W2SeTe3 (space group P3m1), -2.4% biaxial strain in the (0001) plane, other dimensions held | PBE+D3(BJ) (remark: doubtful) | mean electronic dielectric constant ε∞: 16.92 | zero-frequency electronic refractive index (directional average): 4.113
Ga5AlAs6 (space group C222), +1% biaxial strain in the (001) plane | DFT (PBE) | lattice parameter a: 5.821 Å | lattice parameter b: 17.46 Å | c: 5.712 Å | mass per unit volume: 4.721 g/cm3 | mean nearest-neighbor separation: 2.501 Å | minimum first-shell distance around Al: 2.493 Å
Mn3AuZn2 (space group Cmmm), -0.8% uniaxial strain along [001] | WC | magnetic moment per atom: 1.63 Bohr magnetons per atom
BiSbSeTe2 (space group P21/m), +1.6% biaxial strain in the (010) plane | PBE+D3(BJ) (remark: doubtful: the gap is so narrow that the bands may be crossed or inverted) | theoretical electronic band gap: 0.12 eV
MgPb2Zn3S6 (space group P4/mmm), on the lattice of MgPb2Sn3S6 | DFT (LDA) (remark: doubtful) | average DOS within approximately ±0.4 eV of the Fermi level: 0.194 states/eV per atom
LaRu3Si2 (space group P6/mmm), started as P63/m | DFT (LDA) (remark: doubtful: it includes the strain energy of another functional's geometry) | ΔHf: -0.63 eV per atom
MgZnPI (space group P3m1) | DFT (LDA) | B0: 37 GPa
SnGeSi2O8 (space group Cmmm), -0.8% biaxial strain in the (001) plane | RPBE+D3 | reciprocal of the direction-averaged inverse hole effective mass: 1.376 m_e
WAl (space group Cmme) | DFT (LDA) | V/N: 15.2 Å³/atom
MoReS4 (space group P-6m2) | DFT (PBE) | magnetic moment per atom: 0.09 Bohr magnetons per atom
Sc2YAlO6 (space group R3) | DFT (PBEsol) (remark: doubtful: it includes the strain energy of another functional's geometry) | ΔHf: -3.42 eV per atom
AgCuAl (space group P3m1), at 6 GPa | DFT (PBEsol) | average DOS within approximately ±0.2 eV of the Fermi level: 0.296 states/eV per atom | ⟨vF⟩: 9.155 10⁵ m/s
Ti6AlSiC4 (space group P-6m2) | WC | V/N: 12.2 Å³/atom
In3PSb2 (space group I4/mmm), at 1 GPa | DFT (LDA) | V/N: 24.4 Å³/atom
Cu3PSe4 (space group Pmn21), -1% biaxial strain in the (100) plane | DFT (PBEsol) | E_strain: 1.678 meV/atom | average of the two in-plane principal stresses (tension taken as positive): -1.292 GPa
FeCo2Ni (space group P4/mmm) | DFT (LDA) | magnetic moment per atom: 1.58 Bohr magnetons per atom